DFT results

* Al3YN4 (Cm), Si_{Al}, Wyckoff position 2a (0.24, 0, 0.89): DFT-HSE06 (+/-) transition level above the valence band 3.47 eV, (+/-) transition level below the conduction band 0.26 eV
* AgBS2 (R3c), (11-20)-oriented surface, terminated by Ag over AgS: DFT-r2SCAN surface energy 0.26 J/m²